Simulation summary

Within r²SCAN on r²SCAN+rVV10 geometries, a free-standing (1̄11) slab of monoclinic (P21/c) HfO₂ with 6 cation layers (bare, doped with 1 N for O and 1 F for O per 44 Å² cell, dopants in the middle layers) (remark: not checked against measurements) is found to have a solution energy (taking up HF and NH3 and giving off H2O) of 1.781 eV per N and a magnitude of the change on doping in the vacuum-level step of 0.13 eV. a freestanding Hf₀.₅Zr₀.₅O₂ membrane with (001) faces and 6 cation layers, derived from the polar oIII polymorph (Pca2_1) (polar axis c, Hf and Zr in alternate planes, 1×2 cell, with 2 × (OH⁻ added on the positive face and H⁺ added on the negative face), doped with 2 N for O and 1 O vacancy per 53 Å² cell, dopants in the outermost cation layer at the polarization's negative face) was studied in one-shot HSE06 on r²SCAN+rVV10 orbitals and geometries (remark: not checked against measurements; includes a lasting rearrangement of the host), where its solution energy (taking up NH3 and giving off H2O) equals 1.780 eV per N. Within one-shot HSE06 on r²SCAN+rVV10 orbitals and geometries, a freestanding ZrO₂ membrane with (100) faces and 6 cation layers, derived from the polar oIII polymorph (Pca2_1) (polar axis c, 1×2 cell, bare, doped with 2 N for O and 1 O vacancy per 51 Å² cell, dopants in the middle layers) (remark: not checked against measurements; the doped film is only metastable) is found to have a solution energy (taking up NH3 and giving off H2O) of 3.030 eV per N.